Simulation summary

| compound | space group | method | result |
|---|---|---|---|
| Na$_2$Cu(SO$_4$)$_2$·2H$_2$O | P2$_1$/c | r2SCAN meta-GGA | elastic constant C$_{11}$ 67.5 GPa; elastic constant C$_{12}$ 27.0 GPa; elastic constant C$_{13}$ 28.1 GPa; elastic constant C$_{22}$ 93.2 GPa; elastic constant C$_{23}$ 27.2 GPa; elastic constant C$_{33}$ 92.2 GPa |
| InSe$_6$Ti$_3$ | R$\bar{3}$ | r2SCAN+rVV10 | elastic constant C$_{15}$ 2.0 GPa |
| Ba3Si6O12N2 | P-3 | r2SCAN meta-GGA | elastic constant C$_{15}$ -11.6 GPa |
| Rb2BiWO4(PO4) | Ibca | r2SCAN meta-GGA | elastic constant C$_{44}$ 11.0 GPa; elastic constant C$_{55}$ 8.6 GPa; elastic constant C$_{66}$ 24.0 GPa |
| C$_{12}$H$_4$N$_2$S$_2$ | P$\bar{1}$ | r2SCAN+rVV10 | elastic constant C$_{24}$ -0.3 GPa; elastic constant C$_{25}$ 0.9 GPa; elastic constant C$_{26}$ -4.4 GPa; elastic constant C$_{34}$ 1.6 GPa; elastic constant C$_{35}$ -4.2 GPa; elastic constant C$_{36}$ -1.7 GPa |
| Y6CoBr10 | P-1 | r2SCAN+rVV10 | elastic constant C$_{44}$ 14.7 GPa; elastic constant C$_{55}$ 13.3 GPa; elastic constant C$_{66}$ 13.6 GPa; elastic constant C$_{14}$ 1.0 GPa; elastic constant C$_{15}$ 0.6 GPa; elastic constant C$_{16}$ -1.4 GPa |
| Ru2PtAl3 | Cmmm | r2SCAN meta-GGA | elastic constant C$_{11}$ 387 GPa; elastic constant C$_{12}$ 146 GPa; elastic constant C$_{13}$ 144 GPa; elastic constant C$_{22}$ 379 GPa; elastic constant C$_{23}$ 142 GPa; elastic constant C$_{33}$ 356 GPa |
| CoIrO$_6$Sr$_3$ | C2/c | r2SCAN+U | elastic constant C$_{44}$ 55.0 GPa; elastic constant C$_{55}$ 69.3 GPa; elastic constant C$_{66}$ 33.0 GPa; elastic constant C$_{15}$ 10.3 GPa; elastic constant C$_{25}$ -12.5 GPa; elastic constant C$_{35}$ 1.2 GPa |
| NbSnZr | I4/mmm | r2SCAN meta-GGA | elastic constant C$_{11}$ 156 GPa; elastic constant C$_{12}$ 135 GPa; elastic constant C$_{13}$ 89.5 GPa; elastic constant C$_{33}$ 238 GPa; elastic constant C$_{44}$ 50.0 GPa; elastic constant C$_{66}$ 125 GPa |
| Sr3BiMn2Ti2O12 | C2/m | r2SCAN+U | elastic constant C$_{44}$ 96.6 GPa; elastic constant C$_{55}$ 108 GPa; elastic constant C$_{66}$ 107 GPa; elastic constant C$_{15}$ 8.4 GPa; elastic constant C$_{25}$ 1.0 GPa; elastic constant C$_{35}$ 10.7 GPa |
| Y2Ta2C3 | C2/m | r2SCAN meta-GGA | elastic constant C$_{44}$ 89.5 GPa; elastic constant C$_{55}$ 78.6 GPa; elastic constant C$_{66}$ 87.4 GPa; elastic constant C$_{15}$ -11.5 GPa; elastic constant C$_{25}$ -8.5 GPa; elastic constant C$_{35}$ -17.5 GPa |
| CS$_5$Y$_6$ | C2/m | r2SCAN meta-GGA | elastic constant C$_{11}$ 178 GPa; elastic constant C$_{12}$ 50.8 GPa; elastic constant C$_{13}$ 66.4 GPa; elastic constant C$_{22}$ 177 GPa; elastic constant C$_{23}$ 66.3 GPa; elastic constant C$_{33}$ 159 GPa |